Calculations on a complex of the hydrogen interstitial and a vacancy on the silicon sublattice in 4H-SiC (4H polytype, charge 0, spin 3/2, on the hexagonal site of Si, about C3v symmetry, nucleus: C with 1 H at 1.11 Å and 3 Si at 1.87 Å, 3.34 Å from the atom with the most spin) with HSE (remark: a state with opposed spins is lower; not HSE06's ground state) yield a ¹³C Fermi contact term a of 6.99 MHz, an axial component b of the carbon-13 hyperfine tensor (A∥ = a + 2b) of 1.64 MHz, a Voronoi spin population of the atom of 0.040 electrons, a s-orbital spin population in the atom's PAW sphere of 0.004 electrons and a local p-channel spin population (PAW-sphere projection) of 0.030 electrons.